Simulation summary

* free-standing (010) slab of polar orthorhombic (Pca21) Hf0.5Zr0.5O2 with 6 cation layers, polar axis c, Hf and Zr in alternate planes, with 2 × (O replaced by NH) on each face per 27 Å² cell: r2SCAN on r2SCAN+rVV10 geometries (remark: not checked against measurements; sensitive to the arrangement of H) magnitude of the difference between its faces' vacuum levels 0.00 eV
* slab model of the tetragonal HfO2 (100) surface (P42/nmc, free-standing, 8 cation layers), indexed on a 3.6 × 3.6 × 5.2 Å cell, with 3 HCl taken up on each face per 37 Å² cell: LDA on r2SCAN+rVV10 geometries (remark: not checked against measurements; some molecules are loosely bound and turn easily; sensitive to the arrangement of H) magnitude of the difference between its faces' vacuum levels 0.00 eV
* M-phase (P21/c) ZrO2 (-101) film with 8 layers of metal ions and vacuum on both sides, with 1 H2O taken up on each face per 35 Å² cell: r2SCAN on r2SCAN+rVV10 geometries (remark: not checked against measurements; sensitive to the arrangement of H) magnitude of the difference between its faces' vacuum levels 0.00 eV